At the DD-PBE0 on HSE06 geometries level, W on Hf's site next to interstitial O in HfZrO4 [Pc] (polar orthorhombic phase, Hf and Zr in alternate (001) planes, charge +1, spin 1/2, about C1 symmetry, nucleus: Hf with 7 O at 2.02 to 2.25 Å, 3.14 Å from the atom with the most spin) (remark: hardly checked against measurements for such a metal; this charge is never the stable one; the isotropic part lacks core polarization) shows a ¹⁷⁷Hf Fermi contact hyperfine interaction of -2.93 MHz and a ¹⁷⁷Hf dipolar HFC A_dip (A∥ = A_iso + 2A_dip) of -0.14 MHz.

At the hybrid DFT (HSE06) level, a vanadium dopant on a Hf site in zircon-type hafnium silicate (charge -2, spin 3/2, about C2v symmetry, nucleus: Hf with 8 O at 2.06 to 2.31 Å, 3.44 Å from the atom with the most spin, mean of 2 alike) (remark: hardly checked against measurements for such a metal; the isotropic part lacks core polarization) shows a ¹⁷⁷Hf Fermi contact hyperfine interaction of 1.94 MHz and a ¹⁷⁷Hf dipolar HFC A_dip (A∥ = A_iso + 2A_dip) of 0.10 MHz.

At the PBEsol on HSE06 geometries level, a Ta dopant on a Hf site neighboring an Al dopant on a Hf site in baddeleyite-type hafnia (charge -1, spin 1/2, about C1 symmetry, nucleus: Hf with 7 O at 2.05 to 2.29 Å, 3.24 Å from the atom with the most spin) (remark: hardly checked against measurements for such a metal; the isotropic part lacks core polarization) shows a ¹⁷⁷Hf Fermi contact hyperfine interaction of -7.03 MHz and a ¹⁷⁷Hf dipolar HFC A_dip (A∥ = A_iso + 2A_dip) of 1.59 MHz.

According to hybrid DFT (HSE06), a Hf dopant on a Si site neighboring a C dopant on a Si site in β-silicon nitride (charge +1, spin 1/2, about C1 symmetry, nucleus: Hf with 5 N at 1.99 to 2.78 Å, part of the defect, 3.22 Å from the atom with the most spin) (remark: the isotropic part lacks core polarization) has a ¹⁷⁷Hf Fermi contact hyperfine interaction of -6.19 MHz and a ¹⁷⁷Hf dipolar HFC A_dip (A∥ = A_iso + 2A_dip) of -0.41 MHz.